DFT results

| Crystal | Symmetry | Method | Density of electronic states g(E) within roughly 0.2 eV on either side of the Fermi level [states/eV per atom] | Mean Fermi velocity ⟨v$_{F}$⟩ [10⁵ m/s] |
|---|---|---|---|---|
| Ni$_{2}$GaSi | P4/mmm, No. 123 | r²SCAN | 0.236 | 8.094 |